Computed values

According to LAK on r2SCAN geometries, an O atom (bonded to 3 In and 1 Zn; 3.89 Å from the defect) at interstitial H (charge -1; as H on metal; nearest metals In at 1.7 Å, Ga at 3.1 Å, Ga at 3.5 Å, Zn at 3.7 Å and Ga at 3.7 Å) in amorphous InGaZnO4 of low density (5.24 g/cm³) (remark: such values missed their lab check; a learned potential made the glass; usually not the lowest form at this charge; the sign means little, as η is near 1) has a ¹⁷O NMR quadrupolar coupling parameter C_Q of -0.78 MHz.